Calculated properties

compound & case & method & Bader charge state (average net charge) of newly added Br attached to 1 Ge [e] & mean Br-Ge bond length for added Br bonded to 1 Ge [Å] \\
\hline
mixed H/Br-terminated Ge(110), made from the one-H-per-top-Ge-atom surface by replacing 2.2 H per nm² with Br & simulation cell with a 1.36 nm² cross-section parallel to the surface & r2SCAN+rVV10 & -0.48 & 2.356 \\